Substitutional Co on the Al site (Co_{Al}) in CuAu-ordered Ga0.5Al0.5As (P-4m2) (atomically ordered alloy) was studied in r2SCAN with HSE06 band edges (remark: a charge may not be stable; a further charge may be stable; this method missed its lab check), where its highest stable charge state equals 2 e.
Within HSE06, Co3ZrB2 (P6/mmm) (r2SCAN-relaxed structure) (remark: the lattice has imaginary phonons at 295 K in one or more functionals) is found to have a ballistic-limit conductance per cross-sectional area, current crossing the (0001) plane of 0.906 ×10¹⁵ S/m², a ballistic-limit conductance per cross-sectional area, current crossing the (10-10) plane of 0.320 ×10¹⁵ S/m², a ballistic-limit conductance per cross-sectional area, current crossing the (11-20) plane of 0.318 ×10¹⁵ S/m² and a ballistic-limit conductance per cross-sectional area, current crossing the (10-11) plane of 0.781 ×10¹⁵ S/m².
The band of the Si-O stretch of OH bonded to Si (the lower in wavenumber of 2 such; one mode per cell) at the reacting site after the step O-SiH3* + H2O → O-SiH2(OH)* + H2 (earlier: SiH3(NiPr2) binds at O-H and loses NiPr2 as HNiPr2) on hydroxylated α-cristobalite SiO2(101) (single silanols, 4.9 OH/nm²) (cell area 1.6 nm²) was studied in GGA-PBEsol (remark: not checked against measurements; the product may have lower forms; rough, from few k-points), where its infrared band strength per cell, summed over the two in-plane axes equals 27 km/mol.
Within LDA, polar orthorhombic (Pca21) Hf0.5Zr0.5O2 with Te on 6.25% of the cation sites (stress-free, one quasi-random Hf15Zr15Te2O64 cell, uniform polarization reversal with oxygen crossing the cation planes, through Pbcm) (remark: the same calculation in r2SCAN+rVV10 missed its lab check; real films switch at far lower fields) is found to have an E_c,int from the path's maximum slope, forward direction of 17.3 MV/cm and an E_c (intrinsic, max. path slope, backward) of 17.5 MV/cm.
Within binary-encounter-Bethe (BEB) theory on Hartree-Fock orbitals with an ωB97M-V threshold, gaseous CuEt (name: ethylcopper) (remark: not checked against measurements; Hartree-Fock's electronic state may differ from DFT's) is found to have a total electron ionization cross section at 10 eV of 0.303 Å², a total electron ionization cross section at 12 eV of 0.646 Å², a total electron ionization cross section at 15 eV of 1.44 Å², a total electron ionization cross section at 20 eV of 3.13 Å², a total electron ionization cross section at 30 eV of 5.58 Å² and a total electron ionization cross section at 50 eV of 7.87 Å².
Within CCSD(T)//PBE0-D3(BJ), the gas-phase reaction AsCl3 + NH3 → AsCl2(NH2) + HCl (remark: not checked against measurements; the barrier from the reactants' complex may be much higher) is found to have a ΔH‡ (298 K), one step, relative to separated reactants of 33.5 kJ/mol.
gaseous CHClI (name: chloroiodomethyl radical) was studied in ωB97M-V//ωB97X-D3(BJ), where its first adiabatic ionization energy equals 7.99 eV.
the gas-phase dissociative electron attachment e⁻ + GaHMe → GaMe + H⁻ was studied in ωB97M-V//ωB97X-D3(BJ) (remark: not checked against measurements), where its 0 K thermochemical threshold energy equals 0.79 eV.
Within r²SCAN, F on O's site next to a vacancy of O in α-Al2O3 (R-3c) (in its lowest form at each charge) (remark: the supercell may bias an open shell's anisotropy; not checked against measurements) is found to have a minimum principal component of the elastic dipole tensor for q = 0 (positive = expansive) of -1.4 eV, an intermediate eigenvalue of the elastic dipole tensor in charge state 0 (positive for lattice expansion) of 3.4 eV and a P_1 in the 0 charge state (elastic dipole principal values ordered P_1 ≥ P_2 ≥ P_3, positive for dilatation of the crystal) of 16.2 eV.
The reaction 1/2 F2(g) → F(surface) on F-adsorbed Mo(100) (θ = 5.1 F/nm², initially adsorbate-free surface) (0.79 nm² surface cell) was studied in r2SCAN+rVV10 (remark: this method missed its lab check; r2SCAN+rVV10's magnetism here may be an artefact), where its avg. reaction energy, zero to current coverage equals -4.59 eV and its mean reaction energy between 2.5 nm⁻² and this coverage equals -4.61 eV.
tetragonal (P42/nmc) Hf0.5Zr0.5O2 with uncompensated vacancies on 3.12% of the O sites (clamped to the polar phase's (001) plane at 0% biaxial strain, in its own lowest orientation, one quasi-random Hf16Zr16O62 cell) was studied in r2SCAN+rVV10, where its average QTAIM atomic charge of Hf equals 2.73 e, its average QTAIM atomic charge of Zr equals 2.55 e and its average QTAIM atomic charge of O equals -1.36 e.
gaseous WOBr2 (name: dibromooxotungsten) was studied in CCSD(T)//ωB97X-D3(BJ) (remark: not checked against measurements; a ground state's spin is unsure), where its vertical IE equals 8.62 eV, its first adiabatic ionization energy equals 8.48 eV, its vertical electron affinity equals 2.00 eV and its adiabatic EA equals 2.09 eV.
adsorbed HCOO on the (111) surface of platinum (surface cell area 1.29 nm²) was studied in rev-vdW-DF2, where its adlayer formation energy per adsorbate at 0.8 nm⁻², from H2O(g), CH4(g) and H2(g) equals 1.70 eV, its adlayer formation energy per adsorbate at 2.3 nm⁻², from H2O(g), CH4(g) and H2(g) equals 1.67 eV, its adlayer formation energy per adsorbate at 3.9 nm⁻², from H2O(g), CH4(g) and H2(g) equals 1.67 eV, its adlayer formation energy per adsorbate at 4.7 nm⁻², from H2O(g), CH4(g) and H2(g) equals 1.67 eV, its adlayer formation energy per adsorbate at 6.2 nm⁻², from H2O(g), CH4(g) and H2(g) equals 1.68 eV and its adlayer formation energy per adsorbate at 7.0 nm⁻², from H2O(g), CH4(g) and H2(g) equals 1.68 eV.
An ordered monolayer of the sulfonic acid C18H38O3S (R-SO3H → RSO3* + H*, R = octadecyl, H* on a surface anion) on bare monoclinic HfO2(001) was studied in BEEF-vdW on rev-vdW-DF2 geometries (remark: not checked against measurements; a small difference, which magnifies errors; at one density or more, includes a rearrangement of the surface), where its differential reaction energy per molecule from 2.53 to 3.79 molecules/nm² (negative = favorable) equals -2.7 eV.
The etch reaction InF3(s) + H(Me2amd)(g) → InF2(Me2amd)(g) + HF(g) (Me2amd = N,N'-dimethylacetamidinate) of bulk InF3 (R-3c) was studied in ωB97M-V//r2SCAN+rVV10 (remark: only r2SCAN+rVV10 has a lab check's verdict), where its energy change of the overall reaction per etched atom equals 2.74 eV.
Within LAK on r2SCAN geometries, an O atom (bonded to 2 In and 2 Ga; 3.12 Å from the defect) at an O vacancy holding one H (charge +1; as H on metal; the missing O was bonded to 3 In and 1 Zn; nearest metals Zn at 1.8 Å, In at 2.2 Å, In at 2.3 Å, In at 2.5 Å and Zn at 3.0 Å) in amorphous InGaZnO4 (remark: such values missed their lab check; a learned potential made the glass) is found to have a ¹⁷O quadrupolar coupling constant C_Q of 2.94 MHz.
MoCl5 adsorbed on a full inhibitor layer of aniline (bound by aniline + OH* → C6H6N* + H2O; 4.2 per nm²) on Cu2O(100) with bridging OH at an areal density of 5.6/nm², standing in for copper's native oxide (1.43 nm² supercell) was studied in r2SCAN+rVV10 (remark: not checked against measurements; the adsorbed precursor is ionized, so this holds only at about one per cell), where its energy of molecular adsorption, with negative values meaning bound equals -0.98 eV.
Within GGA-PBEsol, the band of the antisymmetric N-H stretch of hydrogen-bonded NH2 bonded to Si (one mode per cell) at the reacting site before the step N-MoF5* + NH3 → N-MoF4(NH2)* + HF (earlier: MoF6 binds at N-H and loses F as HF; one surface proton had also moved) on (0001)-oriented β-Si3N4 with 6.0 NH2 and 6.0 NH surface species per nm² (cell area 1.5 nm²) is found to have an average bond length for the stretching mode of 1.025 Å.
the CsCl-type NiAl(110)/3.4 F atoms per nm²/CsCl-type NiAl(110) junction (layers listed bottom to top, close-packed directions aligned) was studied in r2SCAN + Landauer transport (remark: this method missed its lab check on sharp joins of pure metals; an idealized interface), where its RA product equals 0.772 fΩ m², its average reflection probability R equals 44.2 % and its area-normalized Landauer conductance equals 0.5728 ×10¹⁵ S/m².
Within scalar-relativistic Hartree-Fock, an isolated pair of neutral Mo and Cd atoms (lowest electronic state found, spin-unrestricted) (remark: unlike r2SCAN's) is found to have a net number of unpaired spins at a separation of 0.7 Å of 4, a net number of unpaired spins at a separation of 0.8 Å of 4, a net number of unpaired spins at a separation of 0.9 Å of 4, a net number of unpaired spins at a separation of 1.3 Å of 4, a net number of unpaired spins at a separation of 1.5 Å of 6 and a net number of unpaired spins at a separation of 1.6 Å of 6.
gaseous W(PF3)3 (name: tris(trifluorophosphine)tungsten) was studied in binary-encounter-Bethe (BEB) theory on Hartree-Fock orbitals with an ωB97M-V threshold (remark: not checked against measurements; Hartree-Fock's electronic state may differ from DFT's), where its maximum total electron-impact ionization cross section equals 20.6 Å² and its electron kinetic energy at the ionisation cross-section peak (E_peak) equals 101 eV.
Within B2GP-PLYP-D3(BJ)//ωB97X-D3(BJ), e + GeOI2 → O + GeI2+ + 2e (dissociative ionization, gas phase) (remark: not checked against measurements) is found to have a 0 K thermochemical threshold energy of 12.47 eV.
Within r2SCAN ΔSCF on r2SCAN+rVV10 geometries, a C atom (bonded to 2 H and 2 C; one of 2 alike) of intact adsorbed BuSH on clean RuAl(110) (1.00 nm⁻² coverage) (remark: its lab check passed, but had no case like this; at best metastable, as a reacted form is lower; the hole is probably overscreened in this small cell; a charge-transfer final state, so the main line may lie higher) is found to have a BE(C 1s) relative to the Fermi edge with single-line experimental calibration of 285.44 eV.
Within r2SCAN-D4/SMD//B3LYP-D4, the aqueous-phase reaction between NH3 and Si(OH)(OSiH3)3 forming Si(OH)(NH2)(OSiH3)2 and SiH3(OH) (1 mol dm⁻³ in pure water, undissociated forms, no explicit solvent) (remark: checked against only a few measurements) is found to have a free-energy change ΔG from reactants to products at 25 °C of 51.0 kJ/mol.
Within ωB97X-D3(BJ), the product complex of the gas-phase reaction Ru(cyclo[CHCHCHCHN])(EtCp) + SiH(NH2)3 → RuH(EtCp) + Si(NH2)3(cyclo[NCHCHCHCH]) (singlet; second reactant: a molecular model of a hydride on nitride; surface modeled: silicon nitride) is found to have a distance between the Ru and N atoms whose bond is broken in the reaction of 3.05 Å, a ruthenium-nitrogen bond order from Mayer analysis for the bond that the reaction breaks of 0.02, a distance between the Si and H atoms whose bond is broken in the reaction of 3.14 Å, a silicon-hydrogen bond order from Mayer analysis for the bond that the reaction breaks of 0.02, a r_Ru–H (bond formed during the reaction) of 1.62 Å and a Mayer bond order for the ruthenium–hydrogen bond established in the course of the reaction of 0.83.
Within rev-vdW-DF2//r2SCAN+rVV10, the reaction SiH2Cl2(g) → SiHCl2* + H* (dissociative adsorption) at facing atoms of two dimer rows (bare Si and bare Si) on clean Si(001)-2x1 (2.36 nm² surface cell) (remark: r2SCAN+rVV10 missed its lab check on barriers; a state with two lone dangling bonds may have a lower, spin-polarized form) is found to have a barrier height referenced to the adsorbed state of 0.07 eV, an energy of the transition state above the separated reactants of -0.29 eV, a barrier for the reverse reaction of 1.49 eV and a max(E_j − E_i) over all states i and later states j of the reaction path of 0.07 eV.
Ta2La3N6 (I4/mmm) (r2SCAN-relaxed structure) was studied in HSE06 + Boltzmann transport with a constant mean free path (remark: the same calculation in r2SCAN missed its lab check; so anisotropic that a polycrystal's value can lie far from the mean; numerically unsure, as it hardly conducts in one direction), where its ordinary low-field Hall coefficient R_H for B ∥ a at 295 K (negative for electrons) equals -7.95 ×10⁻¹⁰ m³/C, its ordinary part of the weak-field Hall coefficient at 295 K for H//c (R_H < 0 if electron-like) equals -12.8 ×10⁻¹⁰ m³/C and its orientationally averaged weak-field ordinary Hall coefficient at 295 K equals -9.55 ×10⁻¹⁰ m³/C.
polar o-Hf0.5Zr0.5O2 with 6.25% of the cations replaced by La and 1.56% of the O sites left vacant as compensation (Hf15Zr15La2O63 SQS (one configuration), (001) film strained biaxially by +1%, collective polarization reversal, anions crossing the cation planes, Pbcm-mediated) was studied in r2SCAN+rVV10, where its volume per cation site (TS) equals 33.84 Å^3 and its calculated band gap (at the transition state) equals 3.90 eV.
Within LAK on r2SCAN geometries, an O atom (of a hydroxyl; neighbours In at 2.11 Å (which has 6 O), Zn at 2.17 Å (5 O), In at 2.27 Å (6 O); H at 1.003 Å; 1.0 Å from the defect) at interstitial H (charge -1; as a hydroxyl; nearest metals In at 2.6 Å, In at 2.8 Å, Zn at 2.8 Å, In at 2.9 Å and Zn at 3.0 Å) in amorphous multicomponent oxide with In, Ga and Zn cations in a mole ratio of 4:2:3 (remark: such values missed their lab check; a learned potential made the glass; it may ionize in a larger cell; metals trap two of the electrons, and in HSE06 such forms are almost never as stable as charge +1) is found to have a ¹⁷O quadrupolar coupling constant C_Q of -4.63 MHz and a η_Q of 0.36.
perovskite-phase KTaO3 ((001) film, biaxial ε_∥ = +3%, SG Amm2, pc axes a ≤ b) was studied in GGA-PBEsol (remark: not checked against measurements), where its average polar displacement of Ta along a equals 0.136 Å, its polar displacement parallel to b averaged over tantalum sites equals 0.136 Å and its average polar displacement of Ta along c equals 0.000 Å.
TiCl4(ads) + AlH2(ads) → AlH2Cl(ads) + TiCl3(ads) on Al-terminated γ-TiAl(110) was studied in r2SCAN+rVV10//rev-vdW-DF2 (remark: this method puts whole depositions too far uphill; a bond is so stretched that an adsorbate may be little more than its pieces; the energy of spin polarization is rev-vdW-DF2's; the slab's lower magnetic state isn't used), where its reaction energy at infinite separation of the adsorbed species equals 0.02 eV.
Substitutional O on the As site (O_{As}) in B3 AlAs (charge state -1, O relaxed off-center) was studied in GGA-PBEsol, where its oxygen–aluminum separation (2 closest Al atoms neighbouring O or its initial position) equals 1.85 Å, its O–Al bond-stretching force constant k (2 closest Al among the neighbours of O and of its original site) equals 7.3 eV/Å², its interatomic distance from O to its 3rd nearest Al among the neighbours of O and of its original site equals 1.98 Å, its O–Al stretching force constant for the 3rd nearest Al among the neighbors of O and of its initial site equals 1.8 eV/Å², its 4th shortest O···Al contact distance among Al atoms adjacent to O or to its initial position equals 3.12 Å and its longitudinal spring constant between oxygen and its 4th nearest aluminum atom among the neighbors of its relaxed and initial positions equals 0.5 eV/Å².